First-principles data

Within SCAN+rVV10, MgVO3 [Cmcm] (-1% uniaxial strain along [001]) is found to have a maximum atom-resolved spin moment of 1.014 μ_B.

SrTiF5 [C2/c] was studied in HLE17, where its maximum atom-resolved spin moment equals 0.953 μ_B.

Within HSE06, Fe2CaI6 [C2/m, No. 12] (on the lattice of PbFe2I6) is found to have a maximum atom-resolved spin moment of 3.688 μ_B.

Within LDA+U, CoBaSiO6 [P312, No. 149] (on the lattice of BaIrSiO6) is found to have a maximum atom-resolved spin moment of 1.765 μ_B.